We ran CCSD(T)//ωB97X-D3(BJ) on the gas-phase dissociative electron attachment e⁻ + ZnEt(vinyl) → ZnEt + C2H3⁻ (remark: not checked against measurements) and found that its Eth (thermochemical, 0 K) is 2.85 eV. We ran PBEsol on r2SCAN geometries on Na migration by the vacancy mechanism in TaSi2 (P6222) (on Si's site, paired with a vacancy of Si) (remark: not checked against measurements; activation energies built on it missed their lab check) and found that its diffusion barrier along [001] is 1.42 eV, its upper bound on the migration barrier for three-dimensional diffusion is 1.57 eV and its highest transition-state energy among the impurity hops, referenced to the ground-state impurity–vacancy complex is 0.09 eV. We ran PBEsol on LuNi₄Sn (F4̄3m) (r2SCAN structure) and found that its specific Sharvin conductance, (001) plane is 0.456 ×10¹⁵ S/m², its specific Sharvin conductance, (110) plane is 0.480 ×10¹⁵ S/m² and its specific Sharvin conductance, (111) plane is 0.486 ×10¹⁵ S/m². When an O atom (bonded to 2 In and 1 Ga; 2.64 Å from the defect) at an O vacancy (charge 0; the missing O was bonded to 3 In and 1 Zn; nearest metals In at 1.8 Å, In at 2.0 Å, Zn at 2.1 Å, In at 2.6 Å and Ga at 3.3 Å) in amorphous oxide with a metal composition of In:Ga:Zn = 2:1:1 is calculated with r2SCAN (remark: such values missed their lab check; a learned potential made the glass), the C_Q(¹⁷O) is 6.57 MHz and the asymmetry parameter η of the electric field gradient tensor is 0.65. When the cyclic adsorbate cyclo[CCHCHCHCHCH] on a Rh(111) slab is calculated with rev-vdW-DF2 (remark: this method missed its lab check), the E_f (vs. CH₄(g), H₂(g)) is 5.12 eV. When a Ru_Sr center in tausonite (O₃SrTi) is calculated with r2SCAN (remark: this charge state isn't settled), the Bader charge of the Ru atom in charge state +4 is 2.12 e and the Bader charge of the Ru atom in charge state +2 is 1.78 e. When the aqueous cleavage of the Si-O bond of Si(OH)3-OH by HF with H3PO4 (3 further explicit waters, etchant at 1 mol/L, its parts already together, associative path) is calculated with ωB97M-V/SMD//B3LYP-D4 (remark: this method missed its lab check), the largest free energy barrier at 25 °C measured from the reactants or any preceding minimum is 57.2 kJ mol⁻¹ and the common logarithm of the transition-state theory (TST) rate per bond per second with 1 molar pre-associated etchant at 25 °C is 2.8. When a surface O atom (bonded to 2 Al, and to Si of the adsorbate; 0.1 Å above the adsorbate-free surface's top heavy atom) beside the adsorbed product of the step O-H* + SiH2I2 → O-SiH2I* + HI on hydroxylated α-Al₂O₃(0001) (15.3 bridging OH/nm²) (coverage 0.73 per nm²) is calculated with r2SCAN ΔSCF on r2SCAN+rVV10 geometries (remark: its lab check passed, but had no case like this; the product may have lower forms), the binding energy Eb of the oxygen 1s level with respect to the vacuum level of the surface without adsorbates (calibrated to one measured line) is 535.34 eV, the ΔBE(O 1s) vs. the substrate peak is 1.10 eV, the O 1s XPS shift due to initial-state effects, measured from the substrate's own peak is 0.86 eV and the final-state contribution to the O 1s core-level shift relative to the substrate peak is 0.24 eV. When SrTiO₃ (perovskite, 4 f.u.) with Al-for-Ti substitution (×1) and interstitial H (×1) (lowest arrangement found, stress-free, space group P1, pseudocubic axes a ≤ b ≤ c) is calculated with r2SCAN+rVV10 (remark: not checked against measurements; omits the quantum motion that keeps real SrTiO3 non-polar; includes local shifts around the defects), the avg. Ti polar shift ∥ a is 0.051 Å, the average polar displacement of Ti along b is 0.012 Å and the mean polar displacement Δ_Ti along c is 0.114 Å. When the reaction O-H* + SiH(NMe2)3 → O-SiH(NMe2)2* + HNMe2 (SiH(NMe2)3 = tris(dimethylamino)silane) on amorphous SiO2 with 4.1 OH per nm² (1.45 nm² cell, gas at 10 Pa) is calculated with transition-state theory on HSE06-D3(BJ)//r2SCAN+rVV10 (remark: r2SCAN+rVV10 missed its lab check on sticking probabilities; one patch of a glass that a learned potential made; the slab has a lower form), the activation energy for reaction out of the adsorbed state from the Arrhenius equation at 250 °C is 0.78 eV, the log10 of the surface reaction rate constant relative to the adsorbed state, k in s⁻¹, T = 250 °C is 4.8, the lg(k_rev/s⁻¹), T = 250 °C is 2.8 and the log10 of the fraction of impinging molecules that react at 250 °C is -3.1. We ran LAK on r2SCAN geometries on an O atom (bonded to 2 In and 1 Ga; 3.71 Å from the defect) at an O vacancy holding one H (charge -1; as H on metal; the missing O was bonded to 2 In and 1 Ga; nearest metals Ga at 2.0 Å, In at 2.6 Å, In at 2.9 Å, Ga at 2.9 Å and Zn at 3.3 Å) in amorphous InGaZnO4 of low density (5.53 g/cm³) (remark: such values missed their lab check; a learned potential made the glass; metals trap two of the electrons, and in HSE06 such forms are almost never as stable as charge +1) and found that its C_Q(¹⁷O) is 3.49 MHz. We ran HSE06 on a Tc dopant on a Hf site in monoclinic hafnium(IV) oxide (P2_1/c) (net spin moment: 1 μB for charge -4, 0 μB for charge -5) (remark: one charge is never the lowest (negative U); such barriers missed their lab check, and real ones can be far lower) and found that its classical activation energy for electron capture at charge -4, from the CC diagram is 0.01 eV and its ΔEb for e⁻ capture (Marcus), initial charge state -4 is 0.01 eV.